Calculated properties

At the r²SCAN level, Sr4Ca6Pd3Ir (P1) shows a ρ_calc of 4.104 g/cm³, a nearest-neighbor distance averaged over all atoms of 2.989 Å, an a-axis length of 6.714 Å, a b-axis lattice constant of 8.443 Å, a lattice parameter c of 8.945 Å and a mean bond length at the Ir site for 9-fold coordination of 3.216 Å.

At the r²SCAN level, Co₄Al₃Si (R3) shows a ρ_calc of 6.263 g/cm³, a nearest-neighbor distance averaged over all atoms of 2.313 Å, a mean bond length at the Si site for 13-fold coordination of 2.581 Å and a mean bond length at the Al site for 13-fold coordination of 2.590 Å.

At the HSE level, NaLiCa₂In₂F₁₂ (P3) shows a ρ_calc of 4.576 g/cm³, a nearest-neighbor distance averaged over all atoms of 2.215 Å, an a-axis length of 5.822 Å, a lattice parameter c of 7.018 Å, a mean bond length at the Na site for 6-fold coordination of 2.283 Å and a mean bond length at the Li site for 6-fold coordination of 2.192 Å.

At the GGA-PBEsol level, V₂Co₂SiGe (P4̄m2) shows a ρ_calc of 6.745 g/cm³, a nearest-neighbor distance averaged over all atoms of 2.334 Å, a mean bond length at the Si site for 4-fold coordination of 2.322 Å and a mean bond length at the Ge site for 4-fold coordination of 2.358 Å.